- a single Mo adatom at an A step (with a square microfacet) of Mg(0001): r²SCAN+rVV10 (remark: the adatom is metastable, as it's lower once it enters or rearranges the surface) distance to the nearest Mg atom at the step's foot 2.87 Å, size of the Hirshfeld local spin moment at the step foot 4.12 μB